DFT results

wurtzite GaN, point defect Ca_Ga, direction-averaged, q = -1, n_def = 1e20 cm⁻³, carrier-phonon scattering not included by r2SCAN + T-matrix and Boltzmann transport (remark: this method missed its lab check on dopants that give free carriers; the defect's scattering is probably a little low) → κL reduction at 300 K 45 %, defect contribution to the thermal resistivity at 300 K 3.4 m K/kW
bixbyite In2O3 [Ia-3], vacancy of O, charge +1, spin 1/2, about C1 symmetry, nucleus: In with 5 O at 2.07 to 2.20 Å, 3.56 Å from the atom with the most spin by DD-PBE0 on HSE06 geometries (remark: probably depends on the cell's size) → CQ(¹¹⁵In) -106 MHz, site spin magnetisation (Voronoi-cell integration) 0.059 electrons
gas-phase reaction Rh(allyl)(C2H4)2 → Rh(C2H4)2 + allyl by CCSD(T)//PBE0-D3(BJ) (remark: not checked against measurements; the program warned about an electronic state) → BDE_298 285.2 kJ/mol
CH₃N(CH)CH₂CH(CH₃)O on Ni(111) by rev-vdW-DF2 (remark: this method missed its lab check) → ΔE_form (ref. CH₄(g), NH₃(g), H₂O(g), H₂(g)) 4.13 eV
Os [P6₃/mmc], freestanding 0.69-nm-thick (11-20)-oriented thin film, conduction along [1-100] at 300 K, 5 atomic planes thick by r2SCAN (remark: not checked against measurements) → ballistic electrical conductance per unit transverse length 8.55 G₀/nm, ballistic conductance per unit area 0.967 ×10¹⁵ S/m², ratio of ballistic conductance per cross-sectional area to that of the bulk 0.861, bulk-normalized conductivity (CRTA, same τ as bulk) 0.341
S in place of one Pd atom 4.5 Å below the Pd(111) surface by RPBE on rescaled rev-vdW-DF2 geometries (remark: the same calculation in rev-vdW-DF2 missed its lab check on pure metals) → formation energy of substitutional S on the Pd site relative to H₂S(g) − H₂(g) and Pd(s) 0.45 eV
a-InGaZnO₄ (cooling rate 270 K/ps), Zn atom (bonded to 4 O at 1.87 to 2.14 Å), defect-free quenched configuration #5 by r2SCAN with semicore states (remark: such values missed their lab check; a learned potential made the glass) → ⁶⁷Zn NQCC (C_Q) 30.4 MHz
oxygen vacancy near the interface of silicon (001) with Si₄O₅N₂, 1.9 Å into the amorphous Si4O5N2 from interface 1, total charge 0, reaction: among the atoms of Si-Si + H2O, a step that breaks Si-Si and O-H and forms Si-H and Si-H by HSE06 (remark: one path at one site in one model; a more direct path may be much lower; not checked against measurements) → forward activation energy 1.00 eV, barrier height for the reverse reaction 0.70 eV
SiH₂F on Ir(211) by RPBE//rev-vdW-DF2 (remark: the same calculation in rev-vdW-DF2 missed its lab check; a pose with a barely broken bond is lower; some starts fell apart, so it may be short-lived) → formation energy referenced to gas-phase HF, SiH₄ and H₂ -1.91 eV
monoclinic HfO₂, F_O-N_O pair, charge +1, spin 1/2, on the O site with 3 Hf at a mean 2.08 Å and the O site with 3 Hf at a mean 2.08 Å, about C1 symmetry, nucleus: Hf with 6 O at 2.04 to 2.23 Å and 1 N at 2.12 Å, 2.12 Å from the atom with the most spin by r2SCAN on HSE06 geometries (remark: this charge is never the stable one; the isotropic part lacks core polarization) → isotropic component of the ¹⁷⁷Hf hyperfine tensor -27.4 MHz, ¹⁷⁷Hf anisotropic hyperfine parameter b (A∥ = a + 2b) -0.88 MHz
(NH)_Se in free-standing monolayer 2H-WSe₂ by r2SCAN+rVV10 (remark: a lower bound, as the guest's own compounds aren't counted; not checked against measurements) → formation energy in the neutral charge state in the W-rich limit, with N and H referenced to gas-phase N₂ and H₂, respectively -1.14 eV, formation energy in the neutral charge state in the Se-rich limit, with N and H referenced to gas-phase N₂ and H₂, respectively -0.33 eV
[TaO(H₃SiO₄)(OH)₃(H₂O)]⁻ in aqueous solution, distorted octahedral, singlet, ligand bound by 1 O, protonated at O ×3; ligand, in any protonation state: silicate by ωB97M-V/SMD//B3LYP-D4 with no outer waters → IAO partial charge of Ta 1.88 e, partial charge of the coordinated H₃SiO₄ group in the intrinsic atomic orbital basis -0.62 e, IAO charge per coordinated OH group (avg.) -0.49 e, oxo ligand charge (IAO) -0.85 e, sum of IAO atomic charges over the coordinated water molecule 0.07 e, IAO charge on the most positive H 0.424 e
the aqueous cleavage of the Si-N bond of Si(CH3)2(NH2)-NHSiH3 (a cluster model of SiCN) by H3PO4, 3 further explicit waters, etchant at 1 mol/L, associative path by r2SCAN-D4/SMD//B3LYP-D4 (remark: this method missed its lab check) → reactant-complex free energy at 25 °C, referenced to the free reactants -21.4 kJ/mol, Gibbs free energy of the first transition state (Si-O bond formation) relative to the separated reactants at 25 °C 10.5 kJ/mol, ΔG for forming the first intermediate, an adduct, from the separate reactants at 25 °C -15.0 kJ/mol, Gibbs free energy of the second transition state (H transfer) relative to the separated reactants at 25 °C -8.4 kJ/mol, free energy of intermediate 2 (an adduct) with respect to the isolated reactants at 25 °C -38.6 kJ/mol, ΔG(TS3, Si–N cleavage) vs. separated reactants at 25 °C -30.6 kJ/mol
Si(001)/SiO₂/HfO₂ structure with aluminum incorporated in the gate dielectric, model's 5 O atoms bonded to one Al, one Hf and one Si in the amorphous HfO2 in a stack by PBEsol on HSE06 geometries (remark: atoms' shifts narrowly missed their lab check; one small model of the interface; includes this model's interface dipole) → mean O 1s binding energy shift in the initial-state approximation with respect to the average line position within the amorphous SiO₂ on top of the channel 0.77 eV, lowest initial-state O 1s chemical shift referenced to the average binding energy in the interior of the amorphous SiO₂ on the upper channel surface 0.35 eV, maximum initial-state O 1s core-level shift relative to the mean line inside the amorphous SiO₂ on the upper face of the channel 0.99 eV
monoclinic (P21/c) ZrO₂ where Al occupies 3.12% of the cation sites and F occupies 1.56% of the anion sites, zero stress, one Zr₃₁AlO₆₃F special quasirandom structure (SQS) by r2SCAN+rVV10 → average Born effective charge of Al 3.43 e, average Born effective charge of Zr 5.27 e, average Born effective charge of O -2.63 e, average Born effective charge of F -1.50 e
vacancy-compensated Co-doped Pca2₁ ZrO₂, Co on 6.25% of cation sites and vacancies on 3.12% of O sites, zero stress, one Zr₃₀Co₂O₆₂ special quasirandom structure (SQS) by HSE06 (remark: not checked against measurements) → BH 190 GPa, Hill average of the shear modulus, μH 93 GPa
reaction Ni(PF3)4* → Ni(PF3)3* + PF3* on Al/Ni-terminated NiAl(110) precovered with 4.9 Al(CH3) per nm², A = 1.64 nm² by harmonic transition-state theory on rev-vdW-DF2 (remark: this method missed its lab check on clean surfaces' barriers; any barrier to entering the layer is left out; only an estimate, as no saddle converged) → log10 γ (reaction probability per gas-phase collision with the surface, no blocking by the layer, 300 °C) -6.9
gas-phase reaction e + Co(CO)(NO)(N₂) → NO⁺ + Co(CO)(N₂) + 2e by ωB97M-V//ωB97X-D3(BJ) (remark: not checked against measurements; the double hybrid and the other functionals disagree; spin-contaminated) → thermodynamic threshold (T = 0 K) 10.80 eV
gaseous CH3⁺, singlet, cation of: methyl radical by ωB97X-D3(BJ) → q_Hirshfeld(C) 0.47 e, Hirshfeld charge on each H atom 0.18 e
the gas-phase dissociation SiCpH⁺ → SiCp⁺ + H by ωB97M-V//ωB97X-D3(BJ) (remark: not checked against measurements) → reaction energy for dissociation at 0 K 0.51 eV
bare (110) face of tungsten, reaction Hf(NMe2)4 → Hf(NMe2)3* + NMe2* (Hf(NMe2)4 = tetrakis(dimethylamido)hafnium) at a full inhibitor layer of bis(dimethylamino)dimethylsilane (bound by SiMe2(NMe2)2 → SiC4H12N* + C2H6N*; 1.3 per nm²), supercell area of 1.48 nm² by optB88-vdW//r2SCAN+rVV10 (remark: not checked against measurements; the inhibitors move aside, over an unknown barrier) → reaction energy to the adsorbed products, relative to the separated reactants 0.92 eV
near-interface Ga dangling bond backed by three N, Si₃N₄ on the polar faces of GaN, 0.6 Å into the GaN from interface 1, the Ga face, (0001), of GaN against Si3N4, total charge 0, reaction: Ga-H → bare Ga + H on a nearby anion by HSE06 (remark: one path at one site in one model; not checked against measurements) → forward activation energy 1.65 eV, barrier height for the reverse reaction 0.33 eV, reaction energy (negative = exothermic) 1.32 eV
boundary diffusion of O in hcp Ru along the (10-13)[1-210] symmetric tilt boundary by RPBE (remark: the same calculation in r2SCAN missed its lab check) → energy of the segregated solute minus that at its most stable site in bulk Ru -0.97 eV
hydrogenated amorphous silicon nitride (a-SiN:H, 20 at.% H, Si₄₄N₆₂H₂₆ supercell), reaction Si-N + NH3 → Si-NH2 + H-N of one molecule with one Si-N bond, at one 1.79 Å bond picked for a low transition state and for a low product, with the attacked Si bonded to 1 H and 3 N, and the leaving N to 1 H and 2 Si at angles of 109° and 136° to the bond by transition-state theory on r2SCAN+rVV10 (remark: not checked against measurements; the glass is a bond-switching model; may be several orders of magnitude too high; includes a lasting rearrangement of the glass; no tunnelling or back reaction) → lg r at 25 °C (reaction frequency r per bond in s⁻¹, gas uptake equilibrated at 1 bar) 2.1
amorphous In-Ga-Zn-O (In:Ga:Zn = 4:2:3), In atom (bonded to 6 O; 2.79 Å from the defect) at interstitial H (charge +1; as a hydroxyl; nearest metals Zn at 2.4 Å, Zn at 2.5 Å, Ga at 2.6 Å, In at 2.7 Å and In at 2.8 Å) by LAK on r2SCAN geometries (remark: such values missed their lab check, which had only other elements; a learned potential made the glass) → nuclear quadrupole interaction constant C_Q(¹¹⁵In) -77 MHz
a-In-Zn-O (cation ratio In:Zn = 1:3), O atom (bonded to 1 In and 2 Zn at 1.87 to 2.08 Å), defect-free quenched configuration #4 by r2SCAN (remark: such values missed their lab check; a learned potential made the glass) → C_Q(¹⁷O) 3.68 MHz, asymmetry parameter of the nuclear quadrupole interaction 0.57
MoO(OH) adspecies on the Si termination of Mo₃Si(110) by optB88-vdW//rev-vdW-DF2 (remark: the same calculation in rev-vdW-DF2 missed its lab check) → E_f [reference phases: Mo(s), H₂O(g), H₂(g)] -1.52 eV
Ag on Pd's site beside a vacancy of Se in free-standing monolayer PdSe2 (pentagonal) by r2SCAN+rVV10 (remark: not checked against measurements) → formation energy when neutral (from fcc Ag, fcc Pd and solid Se) 2.71 eV
gas-phase reaction Al(OEt)3 → Al(OH)(OEt)2 + C2H4 by transition-state theory on ωB97M(2)//PBE0-D3(BJ) (remark: not checked against measurements) → log10 of the high-pressure-limit rate constant in s⁻¹ at 200 °C -15.6, log10 of the high-pressure-limit rate constant in s⁻¹ at 300 °C -10.4, log10 of the high-pressure-limit rate constant in s⁻¹ at 400 °C -6.7
gas-phase reaction SiCl3OCH(CH3)2 → SiCl3OC(CH3)2 + H by PBE0-D3(BJ) (remark: not checked against measurements) → reaction enthalpy at 298 K 380.6 kJ/mol, ΔS_rxn (298 K, 1 bar) 126 J/(mol K)
a-Al₂O₃ with an OH site density of 7.2 sites/nm², reaction [C3H7O]* + MoCl5 → Cl* + [C3H7O]MoCl4 at a full inhibitor layer of isopropanol (bound by iPrOH + OH* → C3H7O* + H2O; 3.6 per nm²), less one molecule per cell,, supercell area of 1.11 nm² by HSE06-D3(BJ)//r2SCAN+rVV10 (remark: not checked against measurements; one patch of a glass that a learned potential made; the slab has a lower form) → reaction energy to the adsorbed products, relative to the separated reactants -1.76 eV, reaction energy from the separated reactants to the separated products -0.64 eV
Hf₂Si₂O₅N₂ in non-crystalline form, reaction Si-O + H2O → Si-OH + H-O of one molecule with one Si-O bond, site selected as typical, Si–O distance 1.59 Å, first shell of 3 O and 1 N for the attacked Si and 2 Si for the leaving O, Si–O–Si = 171° by PBE0-D3(BJ) on r2SCAN+rVV10 geometries (remark: barely checked against measurements; a learned potential made the glass; other bonds change too; probably about 0.2 eV too low, to judge by coupled cluster on molecules; the search is unsure in glasses with a metal; the highest of 2 saddles; includes the molecule's move from another atom, where it may react more easily; the attacked bond doesn't fully break; a higher saddle may lie on the way) → reaction barrier measured from the molecule's most stable state beside the bond 2.80 eV